Simulation summary

| crystal | space group | case | functional | remark | result |
|---|---|---|---|---|---|
| Sc2GaN3 | P-3m1 | - | GW (G0W0@LDA) | - | calculated smallest valence-to-conduction band gap at the same k-point 3.124 eV |
| CuGaSeTe | I2₁2₁2₁ | +2% biaxial strain in the (001) plane | DFT-LDA | without LO-TO splitting | highest phonon wavenumber at q = 0 (without LO–TO splitting) 222 cm^-1 |